We ran r2SCAN+rVV10 on the reaction AsH3(g) → AsH2* + H* (dissociative adsorption) at the two atoms of one dimer (bare Ge and bare Ge) on clean Si0.75Ge0.25(001)-2×1, strained to the lattice of Si (−1.0%) (2.36 nm² cell) (remark: one random arrangement of the alloy) and found that its ΔZPE of the transition state relative to the separated reactants is -0.03 eV and its zero-point energy correction to the reaction energy from the separated reactants to the product is 0.05 eV.
We ran r2SCAN+rVV10 on the reaction SiCl3CH3(g) → SiCl2CH3* + Cl* (dissociative adsorption) at two neighbouring atoms of a step's edge (bare Si and bare Si) on otherwise H-terminated 4H-SiC(000-1) with bilayer steps (surface cell area 2.62 nm²) (remark: a structure isn't fully relaxed; its electronic state is in doubt) and found that its ΔZPE of the transition state relative to the separated reactants is -0.01 eV, its zero-point vibrational energy (ZPVE) correction to the adsorption energy of the reactant before it reacts is 0.01 eV and its zero-point energy correction to the reaction energy from the separated reactants to the product is 0.06 eV.
When the reaction Hf-O + H2 → Hf-H + H-O of one molecule with one Hf-O bond in a-HfO2 (attack on Hf bonded to 6 O, cleaving one 1.91 Å bond to O that bridges 2 Hf at 140°, site chosen for low product energy) is calculated with r2SCAN+rVV10 (remark: a learned potential made the glass; other bonds change too; the attacked bond doesn't fully break), the change in zero-point energy from the isolated gas molecule and empty glass to the transition state is 0.14 eV.
When the reaction P=O + H2O → P(OH)-OH of one molecule with one P=O bond in Si28B6P4O75 model of BPSG with three B and two P for every 14 Si (one reaction site chosen for a low transition state: 1.46 Å double bond, attacked P 4-fold coordinated by O, doubly bonded O coordinated to 1 P) is calculated with r2SCAN+rVV10 (remark: the glass is a bond-switching model; other bonds change too; a higher saddle may lie on the way), the change in zero-point energy from the isolated gas molecule and empty glass to the transition state is 0.03 eV.
We ran r2SCAN+rVV10 on the reaction Si-O + HF → Si-F + H-O of one molecule with one Si-O bond in organosilicate glass (SiCOH) with two methyl groups to three Si (modelled as Si27C18O45H54) (at one 1.63 Å bond picked as typical, with the attacked Si bonded to 3 O and 1 C, and the leaving O to 2 Si at an angle of 148° to the bond) (remark: the glass is a bond-switching model; the highest of 2 saddles) and found that its change in zero-point energy from the isolated gas molecule and empty glass to the transition state is 0.03 eV.
We ran r2SCAN+rVV10 on the reaction Zr-O + NH3 → Zr-NH2 + H-O of one molecule with one Zr-O bond in amorphous ZrO2 (at one 2.02 Å bond picked as typical, with the attacked Zr bonded to 7 O, and the leaving O to 3 Zr at angles of 107° and 145° to the bond) (remark: a learned potential made the glass; other bonds change too; rough, as the saddle's unstable mode wasn't resolved; the attacked bond doesn't fully break) and found that its change in zero-point energy from the isolated gas molecule and empty glass to the transition state is 0.10 eV.
When the reaction As-As + H2O → As-OH + H-As of one molecule with one As-As bond in a-As2Se3 (at one 2.57 Å bond picked for a low transition state and for a low product, with the attacked As bonded to 2 Se and 1 As, and the leaving As to 2 Se and 1 As at angles of 97° and 98° to the bond) is calculated with r2SCAN+rVV10 (remark: a learned potential made the glass; a higher saddle may lie on the way), the change in zero-point energy from the isolated gas molecule and empty glass to the transition state is -0.07 eV.
We ran r2SCAN+rVV10 on the reaction C5H7O2* + H2 → Hacac + H* at a full inhibitor layer of acetylacetone (enol) (bound by Hacac + OH* → C5H7O2* + H2O; 2.8 per nm²) on Cu2O(100) surface bearing 5.6 bridging OH groups per nm², representing the native oxide of copper (1.43 nm² surface unit cell) and found that its ZPE(TS) − ZPE(separated reactants) is 0.09 eV.
When the reaction Si-C + H2O → Si-OH + H-C of one molecule with one Si-C bond in amorphous SiBCN (hydrogen content 8 at.%, cell composition Si28B24N54C8H10) (one bond picked for low TS energy, r = 1.82 Å, attacked Si coordination: 3 N + 1 C, leaving C coordination: 1 B + 2 Si (106°, 133° to the bond)) is calculated with r2SCAN+rVV10 (remark: the glass is a bond-switching model; other bonds change too; this glass's gap and easiest reactions may be those of defects; the attacked bond doesn't fully break; counted from a lower form of the glass), the change in zero-point energy from the isolated gas molecule and empty glass to the transition state is -0.05 eV and the ΔZPE of reaction (vs. free molecule + bare glass) is 0.08 eV.
We ran r2SCAN+rVV10 on the reaction Si-N + H2 → Si-H + H-N of one molecule with one Si-N bond in hydrogenated amorphous SiCN with 39 atomic percent hydrogen (simulated as Si36N22C28H54) (cleavage of one typical 1.78 Å bond between the attacked Si (bonded to 3 N, 1 C) and N (bonded to 3 Si, at 120° and 125° to the cleaved bond)) (remark: the glass is a bond-switching model; other bonds change too; the highest of 3 saddles; a higher saddle may lie on the way) and found that its change in zero-point energy from the isolated gas molecule and empty glass to the transition state is 0.15 eV.
When the reaction Al-N + NH3 → Al-NH2 + H-N of one molecule with one Al-N bond in amorphous AlN (at one 1.9 Å bond picked as typical, with the attacked Al bonded to 4 N, and the leaving N to 4 Al at angles of 112°, 116° and 121° to the bond) is calculated with r2SCAN+rVV10 (remark: a learned potential made the glass; other bonds change too; the attacked bond doesn't fully break), the change in zero-point energy from the isolated gas molecule and empty glass to the transition state is 0.02 eV and the ΔZPE of reaction (vs. free molecule + bare glass) is 0.16 eV.
When the reaction O-H* + Hf(NMe2)4 → O-Hf(NMe2)3* + HNMe2 (first ligand exchange) on amorphous InGaZnO4 with 6.9 OH per nm² (1.16 nm² cell) is calculated with r2SCAN+rVV10 (remark: one patch of a glass that a learned potential made), the ΔZPE of the transition state relative to the separated reactants is -0.03 eV and the ZPE(separated products) − ZPE(separated reactants) is 0.04 eV.
We ran r2SCAN+rVV10 on the reaction SiH4(g) → SiH3* + H* (dissociative adsorption) at the two atoms of one dimer (bare Ge and bare Ge) on otherwise Cl-covered Ge(001)-2×1 (2.56 nm² cell) and found that its ΔZPE of the transition state relative to the separated reactants is -0.01 eV and its zero-point energy correction to the reaction energy from the separated reactants to the product is 0.05 eV.
When the reaction Ge-S + H2O → Ge-OH + H-S of one molecule with one Ge-S bond in a-GeS2 (attack at the Ge of one GeS4 unit, 2.22 Å bond taken as typical, leaving S shared by 2 Ge with a bridging angle of 100°) is calculated with r2SCAN+rVV10 (remark: a learned potential made the glass; rough, as the saddle's unstable mode wasn't resolved; a higher saddle may lie on the way), the change in zero-point energy from the isolated gas molecule and empty glass to the transition state is 0.03 eV.
We ran r2SCAN+rVV10 on the etch step (*N)2SiF2 + HF(g) + iPrOH(g) → (*N)SiF3 + *NH + CH3(CH(CH3)(OH))(g) (HF breaking the Si-N back bond, with iPrOH as the proton's relay; once the site has reacted with 1 HF; the site also has a dative bond to *NH2) on NH2/NH-terminated β-Si3N4(0001) (6.0 NH2/nm², 6.0 NH/nm²) (1.50 nm² supercell) and found that its ZPE(TS) − ZPE(separated reactants) is 0.12 eV and its ΔE_ZPE (separated reactants → separated products) is 0.14 eV.
We ran r2SCAN+rVV10 on the reaction Si-N + H2O → Si-OH + H-N of one molecule with one Si-N bond in amorphous SiOCN (hydrogen content 11 at.%, cell composition Si40O40N18C10H14) (at a single typical bond 1.73 Å long, where the attacked Si has 2 Si–O, 1 Si–N and 1 Si–C bonds and the leaving N has 3 N–Si bonds, the reacting one at 116° and 118° to the others) (remark: the glass is a bond-switching model; the attacked bond doesn't fully break; a higher saddle may lie on the way) and found that its change in zero-point energy from the isolated gas molecule and empty glass to the transition state is 0.01 eV.